DFT results

Compound & Symmetry & Case & Functional & Remark & Result \\
\hline
TiSi & Pnma & solute Hf atoms, chemical-potential range limited by precipitation of the pure elements or by vacancies forming spontaneously, without other compounds as competing phases & optB86b-vdW on r2SCAN geometries & the same calculation in r2SCAN missed its lab check & equilibrium activation energy of diffusion by Ti vacancies, from its most stable site (Ti-rich) 6.64 eV; equilibrium activation energy of diffusion by Ti vacancies, from its most stable site (Si-rich) 5.09 eV \\
RuTi & Pm3̄m & solute Mn atoms, chemical-potential range limited by precipitation of the pure elements or by vacancies forming spontaneously, without other compounds as competing phases & r²SCAN & this method missed its lab check; may not be converged with the cell's size; this route is in doubt & equilibrium activation energy of diffusion by Ti vacancies, from its most stable site (Ru-rich) 5.01 eV; equilibrium activation energy of diffusion by Ti vacancies, from its most stable site (Ti-rich) 8.44 eV \\
TiSi₂ & Fddd & solute Os atoms, chemical-potential range limited by precipitation of the pure elements or by vacancies forming spontaneously, without other compounds as competing phases & RPBE on r2SCAN geometries & the same calculation in r2SCAN missed its lab check & equilibrium activation energy of diffusion by Ti vacancies, from its most stable site (Ti-rich) 7.64 eV; equilibrium activation energy of diffusion by Ti vacancies, from its most stable site (Si-rich) 6.04 eV \\